## Mg3Pb5S8 in R3m, on the lattice of Mg3Cd5S8
HSE06 results
computed band gap: 0.89 eV

## SrMg2As2O8 in P-3
HSE06 results
computed band gap: 5.60 eV

## Nb3Ti2Mo2 in R-3m, on the lattice of Nb3W2Mo2
HISS results
computed band gap: 0.00 eV

## HfTaSnSe6 in Cm, at 3 GPa
HSE06+D3(BJ) results
computed band gap: 0.00 eV